| compound | symmetry | theory | result |
|---|---|---|---|
| Ni4Pd2O9 | P-3c1 | r²SCAN+U | average Bader volume of Ni 8.0 Å^3; average Bader volume of Pd 11.0 Å^3; average Bader volume of O 10.5 Å^3 |
| PtSbSe | P3m1 | DFT (r2SCAN) | average Bader volume of Pt 21.0 Å^3; average Bader volume of Sb 22.3 Å^3; average Bader volume of Se 22.8 Å^3 |
| C4H12Co2N2O8P2 | P-1 | r²SCAN+U+rVV10 | average Bader volume of N 10.3 Å^3; average Bader volume of H 4.3 Å^3; average Bader volume of Co 11.5 Å^3; average Bader volume of C 7.6 Å^3; average Bader volume of P 2.8 Å^3; average Bader volume of O 16.2 Å^3 |
| Tl3UPu2Te6 | C2/m | r²SCAN+rVV10 | average Bader volume of Tl 32.5 Å^3; average Bader volume of U 24.3 Å^3; average Bader volume of Pu 23.7 Å^3; average Bader volume of Te 43.0 Å^3 |
| Li2AgNiF6 | P1 | r²SCAN+U | average Bader volume of Li 3.1 Å^3; average Bader volume of Ag 15.1 Å^3; average Bader volume of Ni 8.7 Å^3; average Bader volume of F 13.7 Å^3 |
| Bi5In2O12 | C2/m | DFT (r2SCAN) | average Bader volume of Bi 16.9 Å^3; average Bader volume of In 11.4 Å^3; average Bader volume of O 14.0 Å^3 |
| InTi3Se6 | R-3 | r²SCAN+rVV10 | average Bader volume of In 30.9 Å^3; average Bader volume of Ti 9.7 Å^3; average Bader volume of Se 31.2 Å^3 |
| BaPtCu | P-6m2 | DFT (r2SCAN) | average Bader volume of Ba 26.0 Å^3; average Bader volume of Pt 29.6 Å^3; average Bader volume of Cu 18.5 Å^3 |
| C34H22F4 | P-1 | r²SCAN+rVV10 | average Bader volume of C 10.7 Å^3; average Bader volume of H 6.6 Å^3; average Bader volume of F 16.1 Å^3 |
| Ba4Pt2Au5 | P2/m | DFT (r2SCAN) | average Bader volume of Ba 26.2 Å^3; average Bader volume of Pt 27.3 Å^3; average Bader volume of Au 31.4 Å^3 |
| Ca2Pd4CuGa3 | P-4m2 | DFT (r2SCAN) | average Bader volume of Ca 13.8 Å^3; average Bader volume of Pd 22.4 Å^3; average Bader volume of Cu 15.2 Å^3; average Bader volume of Ga 16.8 Å^3 |
| FeZn7 | Fm-3m | DFT (r2SCAN) | average Bader volume of Fe 13.2 Å^3; average Bader volume of Zn 13.6 Å^3 |